Calculated properties

When ordered LaAs<sub>0.8</sub>Sb<sub>0.2</sub> [Immm] is calculated with TPSS, the average DOS within approximately ±0.2 eV of the Fermi level is 0.114 states/eV per atom.
We ran rSCAN on Zr<sub>4</sub>NiGaN<sub>2</sub> [P-6m2] and found that its average DOS within approximately ±0.2 eV of the Fermi level is 0.687 states/eV per atom.
We ran AM05 on β-MoB [Cmcm] (+1.6% uniaxial strain along [010]) (remark: doubtful: the k-mesh, or the interpolation on it, may be too coarse) and found that its average DOS within approximately ±0.2 eV of the Fermi level is 0.477 states/eV per atom and its ⟨v<sub>F</sub>⟩ is 5.634 10⁵ m/s.
When Au4Ag2Sn3 [C2/m] is calculated with TM, the average DOS within approximately ±0.2 eV of the Fermi level is 0.300 states/eV per atom.